First-principles data

Task: estimate the LAK ΔSCF on r²SCAN geometries result for an O atom (neighbours In at 2.08 Å (which has 5 O), In at 2.14 Å (5 O), In at 2.20 Å (6 O); 2.54 Å from the defect) at interstitial H (charge -1; as H on metal; nearest metals In at 1.9 Å, In at 1.9 Å, In at 2.4 Å, Zn at 2.7 Å and In at 3.0 Å) in amorphous In-Ga-Zn oxide (In:Ga:Zn = 10:1:1) (remark: not checked against measurements; a learned potential made the glass; usually not the lowest form at this charge; without the cell's charged background, about 0.2 eV higher per unit of positive charge).
Answer: O 1s core-level binding energy shift relative to the O average in the defect-free film -0.69 eV

Q: What does HSE06 on r²SCAN+rVV10 geometries give for SnS-structured monolayer GeS (at +4% strain along the zigzag axis with the other axis held, uniform polarization reversal at fixed lattice) (remark: not checked against measurements; not at this method's own saddle)?
A: The polarisation switching barrier is 514.06 meV per 4-atom cell.

Q: What does G0W0 from r²SCAN + r²SCAN relaxation energies give for As_{O} in baddeleyite-type hafnia (4e Wyckoff site with mixed coordination by hafnium (3) and oxygen (1), ⟨d⟩ = 2.19 Å over all neighbours) (remark: an unsure finite-size correction; the host's gap may be too narrow; not converged with the cell's size; not checked against measurements)?
A: The transition level ε(5+/3+) measured from the VBM is 1.99 eV.

Task: estimate the DFT (r2SCAN) result for an In atom (bonded to 6 O at 2.15 to 2.48 Å) in amorphous indium gallium zinc oxide with an atomic ratio of In:Ga:Zn = 2:2:1 (pristine structure from quench run 7) (remark: such values missed their lab check, which had only other elements; a learned potential made the glass; the sign means little, as η is near 1).
Answer: ¹¹⁵In quadrupole coupling C_Q (eQV_zz/h) -178 MHz and asymmetry parameter η of the electric field gradient tensor 0.97

Q: What does harmonic transition-state theory on r²SCAN+rVV10//rev-vdW-DF2 give for Me-amd* + SiCl₂* formation from SiCl₂N(C(CH₃)(NCH₃))(CH₃)* on (110)-oriented, Ru/Si-terminated RuSi in its CsCl-type phase (Me-amd: N,N'-dimethylacetamidinate) (remark: the same calculation in rev-vdW-DF2 missed its lab check on barriers; a lower minimum than the products' lies just after the saddle)?
A: The log₁₀(k_−1/s⁻¹), reverse step, per site with θ = 1 for each reacting adsorbate, T = 300 °C is 8.7.

Q: What does hybrid DFT (HSE06) give for wurtzite-structure AlN containing 25 at.% magnesium and 25 at.% silicon relative to total cations (fully relaxed, single Al₂₄Mg₁₂Si₁₂N₄₈ SQS)?
A: The ε_11^S (static, ⊥ c) is 8.21 and the static dielectric constant along c at fixed strain is 9.41.

Task: estimate the DD-PBE0 on HSE06 geometries result for a nearest-neighbor Zn_{Si}–As_{Si} pair in diamond cubic silicon (charge +1, spin 1, about C3v symmetry, nucleus: Si with 4 Si at 2.35 to 2.36 Å, 7.7 Å from the atom with the most spin, mean of 6 alike) (remark: the ground state is unsure; probably depends on the cell's size).
Answer: atomic spin population (Voronoi partitioning) 0.015 electrons

Q: What does r²SCAN+rVV10 on rescaled PBEsol geometries give for the [011] step on the (100) surface of titanium mononitride (No. 225) (single-height unreconstructed steps separated by 4.5 Å terraces on (3 1̄ 1), edge termination ranked second in stability by PBEsol at the centre of the chemical potential window, lowest coordination number 3 on Ti, 0.5 N atoms missing per period with respect to bulk and terraces) (remark: run without spin, though a magnetic state lies lower; such dipoles came out smaller than the few measured ones)?
A: The electric dipole moment of one repeat length of step (positive for work function change ΔΦ < 0) is -0.234 D.

Task: estimate the HSE06 on r²SCAN geometries result for an O atom (bonded to 1 In and 3 Zn; to 2 In and 2 Zn without the defect; 2.81 Å from the defect) at an O vacancy (charge 0; the missing O was bonded to 3 In and 1 Ga; nearest metals In at 2.2 Å, Ga at 2.2 Å, In at 2.4 Å, In at 2.8 Å and In at 3.0 Å) in reduced-density amorphous InGaZnO₄ (ρ = 5.53 g cm⁻³) (remark: such values missed their lab check; a learned potential made the glass).
Answer: ¹⁷O quadrupole coupling constant (C_Q) 3.49 MHz

Task: estimate the rev-vdW-DF2 result for the reaction AlH(CH3)Cl* → AlH(CH3)* + Cl* on Al-terminated γ-TiAl(110) (remark: this method missed its lab check).
Answer: activation energy from the adsorbed reactant 0.22 eV and apparent activation energy relative to the gas-phase reactant -1.56 eV

Task: estimate the HSE06 + Boltzmann transport with a constant relaxation time result for SrTl (No. 221) (crystal structure from r2SCAN) (remark: the same calculation in r2SCAN missed its lab check on Hall coefficients for a constant mean free path).
Answer: ordinary Hall coefficient R_0 in the weak-field limit at 295 K (negative for electron-like carriers) 0.820 ×10⁻¹⁰ m³/C

Task: estimate the transition-state theory on r²SCAN+rVV10 result for the reaction O-H* + MoO2Cl2 → O-MoO2Cl* + HCl at a full inhibitor layer of trimethoxy(phenyl)silane (bound by SiPh(OMe)3 + H* → SiC8H11O2* + CH4O; 2.1 per nm²), less one molecule per cell, on amorphous SiO₂ with 4.1 OH per 100 Å² of surface (10 Pa gas pressure, 1.45 nm² cell) (remark: not checked against measurements; one patch of a glass that a learned potential made; the reference layer relaxed to a lower form; the slab has a lower form; with estimated vibrations).
Answer: log10(net TOF / s⁻¹) at 250 °C, without competing reactions 1.2, log10(net TOF / s⁻¹) at 400 °C, without competing reactions 0.8 and log10(net TOF / s⁻¹) at 550 °C, without competing reactions 0.6

Task: estimate the rev-vdW-DF2 result for Te-for-S substitution in a freestanding 1T-phase HfS₂ monolayer (remark: such values missed their lab check).
Answer: transition level ε(2+/0) measured from the VBM -0.31 eV, transition level ε(2+/0) measured down from the CBM 1.53 eV and vacuum-referenced (+2/0) charge transition level -6.83 eV

Q: What does rev-vdW-DF2 give for the dissociation of TaF₃* into TaF₂* and F* on N-terminated ε-TaN(101̄1) (remark: this method puts whole depositions too far uphill)?
A: The ΔE_rxn (species adsorbed separately) is -0.48 eV.

Task: estimate the rev-vdW-DF2 result for the NH₂ adlayer on the Si-terminated Mo₅Si₃(110) surface (lateral cell area: 1.01 nm²) (remark: the surface itself rearranges).
Answer: eΦ at an adsorbate coverage of 15.9 per nm² 2.56 eV

Task: estimate the HSE06//r²SCAN+rVV10 result for the reaction O(surface) + F2(g) → 2 F(surface) + 1/2 O2(g) on rearranged form of fluorinated β-Ga2O3(010), with terminal F and bridging F, after replacing 2.9 O per nm² by 2 F each (A = 1.37 nm² per surface cell) (remark: not checked against measurements; a rebuilt layer, which a real surface needn't reach).
Answer: mean reaction energy between zero coverage and this coverage -4.04 eV

Task: estimate the rev-vdW-DF2 result for the reaction Ru(C2H5)Cp(CO)2* → Ru(cyclo[CCHCHCHCH])(C2H5)(CO)2* + H* on Ru(10-15) precovered with 8.9 NH per nm² (lateral cell area: 1.69 nm²).
Answer: C-H bond length in the transition state (breaking bond) 1.49 Å, modulus of the imaginary harmonic frequency of the transition structure on a rigid slab 844 cm-1, net charge on the adsorbate at the saddle point (Bader partitioning) -0.83 e and ZPE correction to the forward barrier -0.22 eV

Q: What does r²SCAN+SOC + Boltzmann transport with a constant mean free path give for ZrNiGa (No. 189) (crystal structure from r2SCAN) (remark: not checked against measurements)?
A: The transverse orbital magnetoresistance Δρ/ρ at Bλ = 100 T nm (averaged over three axes) is 0.57 %, the transverse orbital magnetoresistance Δρ/ρ at Bλ = 1000 T nm (averaged over three axes) is 34 %, the longitudinal orbital MR (three-axis average, field × mean free path = 100 T nm) is 0.33 % and the longitudinal orbital MR (three-axis average, field × mean free path = 1000 T nm) is 19 %.

Task: estimate the LAK on r²SCAN geometries result for an O atom (neighbours Zn at 1.99 Å (which has 4 O), In at 2.16 Å (6 O), In at 2.19 Å (5 O), Ga at 2.21 Å (5 O); 3.92 Å from the defect) at an O vacancy holding one H (charge 0; as H on metal; the missing O was bonded to 3 In and 1 Zn; nearest metals In at 1.8 Å, Zn at 2.1 Å, In at 2.2 Å, In at 2.4 Å and Ga at 3.3 Å) in amorphous In-Ga-Zn oxide (In:Ga:Zn = 2:1:1) (remark: not checked against measurements; a learned potential made the glass; it may ionize in a larger cell; this form is never the stable one in HSE06).
Answer: oxygen-17 isotropic hyperfine coupling (HFC) -80.0 MHz, oxygen-17 principal hyperfine parameter A of smallest magnitude -64.0 MHz, intermediate-magnitude ¹⁷O A-tensor principal component -65.0 MHz and oxygen-17 principal hyperfine parameter A of largest magnitude -110 MHz

Q: What does RPBE give for O interstitial at the asymmetric Σ27 (1 4̄ 1)/(1̄1 4̄ 5) grain boundary in bcc W (θ = 35.4°) (position 1 in the MLIP stability order of 88 sites (most stable = 1), coverage of 0.78 solute atoms per nm²) (remark: not checked against measurements)?
A: The segregation energy, E_seg = E(segregated) − E(most stable site in bulk W) is -2.99 eV.

Q: What does HSE06 on r²SCAN+rVV10 geometries give for a single MoSe₂ sheet placed on a single polar sheet of CuBiP₂Se₆ (commensurate 2×2 on 1×1 cell with the polar layer strained, on reversal of that layer's dipole to point toward MoSe₂ instead of away) (remark: not checked against measurements)?
A: The shift of the MoSe₂ conduction band minimum relative to that of the polar layer is -0.351 eV and the shift in mean atomic-site electrostatic potential of MoSe₂ with respect to that of the polar layer is 0.302 V.

Q: What does r²SCAN+rVV10 + harmonic transition-state theory on rescaled r²SCAN geometries and vibrations give for Fᵢ diffusion in trimolybdenum silicide (No. 223) (at 1 bar F₂, assuming a dilute solution and no compound formation) (remark: not checked against measurements)?
A: The log10 P (permeability in atoms/m/s, T = 100 °C) is -13.4, the log10 P (permeability in atoms/m/s, T = 400 °C) is 0.6 and the log10 P (permeability in atoms/m/s, T = 800 °C) is 7.2.

Q: What does r²SCAN on HSE06 geometries give for a nearest-neighbor Hᵢ–Ge_{Si} pair in 4H-silicon carbide (4H polytype, charge 0, spin 1/2, on the quasi-cubic site of Si, about Cs symmetry, nucleus: C with 4 Si at 1.89 to 1.91 Å and 1 H at 2.09 Å, 2.09 Å from the atom with the most spin) (remark: this charge is never the stable one; in a test radical the isotropic part was over 25% off the all-electron value)?
A: The carbon-13 contact hyperfine coupling is 22.8 MHz and the dipolar ¹³C hyperfine coupling constant T (A∥ = a_iso + 2T) is 4.98 MHz.

Q: What does rev-vdW-DF2 give for the surface reaction CO(a) → C(a) + O(a) on the Mo(111) facet (remark: this method missed its lab check)?
A: The activation energy from the adsorbed reactant is 0.64 eV and the apparent activation energy relative to the gas-phase reactant is -1.39 eV.